Calculated properties

When TaNb2SiGe (space group Pmc21) (4 + 4 superlattice) is calculated with PET-MAD-S 1.6 (machine-learned potential), the B0 is 171 GPa.
When Pb4Cd2Se3S3 (space group Pmmm) (1 + 1 superlattice) is calculated with PET-OMAD-S (machine-learned potential), the B0 is 58 GPa.
When purple plague (AuAl2) (space group Fm-3m) is calculated with SevenNet-l3i5 (machine-learned potential), the B0 is 103 GPa.
We ran DFT-PBEsol on Rb2SrCaAs2 (space group P-4m2) and found that its B0 is 21 GPa.
We ran r2SCAN+D3(BJ) on NbS2H (space group R3m) and found that its B0 is 60 GPa.
We ran PET-MAD-S 1.6 (machine-learned potential) on ScAgCuGa (space group F-43m) and found that its B0 is 98 GPa.
When BaSrEuBi2 (space group P2/m) (1 + 1 superlattice) is calculated with PET-OMat-S (machine-learned potential), the B0 is 25 GPa.
We ran optPBE-vdW on W6SnPb (space group Pm-3) (1 + 1 superlattice) and found that its B0 is 229 GPa.
When CaCdP (space group C2/m) is calculated with PET-OMat-S (machine-learned potential), the B0 is 49 GPa.
We ran PET-OMAD-S (machine-learned potential) on WBC (space group P2/c) (2 + 2 superlattice) and found that its B0 is 358 GPa.
When Mg2NiAl (space group P63/mmc) is calculated with EAM (force field), the B0 is 67 GPa.
When CdNiSn2N4 (space group P2221) (2 + 2 superlattice) is calculated with SevenNet-l3i5 (machine-learned potential), the B0 is 122 GPa.
When LuScCu2Si2 (space group P-3m1) (1 + 1 superlattice) is calculated with SevenNet-0 (machine-learned potential), the B0 is 93 GPa.
We ran PET-OMat-S (machine-learned potential) on WFeCo4 (space group F-43m) and found that its B0 is 191 GPa.
When Ca2MoWO8 (space group P2/c) (2 + 2 superlattice) is calculated with PET-OMat-S (machine-learned potential), the B0 is 73 GPa.
When AgPtB (space group P-3m1) (4 + 4 superlattice) is calculated with PET-OMat-S (machine-learned potential), the B0 is 149 GPa.
We ran MEAM (force field) on L10 NiFe (space group P4/mmm) and found that its B0 is 180 GPa.
We ran DFT-PBEsol on NbMo5 (space group C2/m) and found that its B0 is 264 GPa.
We ran PET-OMat-S (machine-learned potential) on PtPdNiAl (space group Pmmm) and found that its B0 is 186 GPa.
When Rb2MnBr2Cl2 (space group Cmm2) (2 + 2 superlattice) is calculated with DFT-r2SCAN (remark: not the ground state), the B0 is 20 GPa.
We ran PET-MAD-S 1.6 (machine-learned potential) on CsRbAgCuTe2 (space group P-6m2) (2 + 2 superlattice) and found that its B0 is 27 GPa.
We ran SevenNet-l3i5 (machine-learned potential) on Fe2Co2Ni3Pd3 (space group Pm) (1 + 1 superlattice) and found that its B0 is 148 GPa.
We ran PET-OMat-S (machine-learned potential) on Ta3Ni2 (space group I4/mmm) and found that its B0 is 194 GPa.
When MoTeSeF (space group P2/m) (1 + 1 superlattice) is calculated with PET-MAD-S 1.6 (machine-learned potential), the B0 is 91 GPa.